Within HSE, a vacant B site next to a Si-on-B substitution (VB–SiB) in c-BN (charge 0, spin 1, about Cs symmetry, nucleus: B with 4 N at 1.52 to 1.59 Å, 3.06 Å from the atom with the most spin, mean of 2 alike) is found to have a CQ(¹¹B) of -0.49 MHz, an EFG asymmetry parameter η of 0.62, a Voronoi atomic spin population ρ of -0.001 electrons, a local s-channel spin population (PAW-sphere projection) of -0.003 electrons and a Np↑ − Np↓ in the atom's PAW sphere of -0.006 electrons.
Al on Si's site next to B on Si's site in 4H-SiC (P63mc) (4H polytype, charge -1, spin 1/2, on the hexagonal site of Si and the quasi-cubic site of Si, about Cs symmetry, nucleus: B with 3 C at 1.60 to 1.66 Å, part of the defect, 2.5 Å from the atom with the most spin) was studied in HSE, where its CQ(¹¹B) equals 3.84 MHz, its EFG asymmetry parameter η equals 0.17, its Voronoi atomic spin population ρ equals 0.008 electrons, its local s-channel spin population (PAW-sphere projection) equals -0.001 electrons and its Np↑ − Np↓ in the atom's PAW sphere equals -0.007 electrons.